First-principles data

formula  case  method  remark  Ru 3d5/2 core-level binding energy (CLBE, Fermi-level reference, aligned to one measured peak) [eV]  Ru 3d5/2 binding energy shift relative to the substrate peak [eV]
Ru(0001) slab with an ordered (2×2) overlayer of O adatoms in threefold hcp positions (¼ monolayer)  surface Ru atom (bonded to 9 Ru, and to Cl of the adsorbate; 1.2 Å below the adsorbate-free surface's top heavy atom) beside intact adsorbed SiCl4, θ = 0.99 nm⁻²  RPBE ΔSCF on r²SCAN+rVV10 geometries  its lab check passed, but had no case like this; at best metastable, as a reacted form is lower  279.59  -0.40